Computed values

crystal, space group, theory, remark, ΔE_mix vs. Fm-3m SnSe and Fm-3m SnS [meV atom⁻¹]
Sn2SeS, P4/mmm, PBE+D2, doubtful: it includes the strain energy of another functional's geometry, 15.14